First-principles data

formula	symmetry	method	σ_a/τ (undoped, 900 K) [×10¹⁸ per Ω m s]	intrinsic electrical conductivity in the c direction divided by the relaxation time at 900 K [×10¹⁸ per Ω m s]
AgAl5Te8	P-42m	HSE06 + SOC	0.00076	0.00027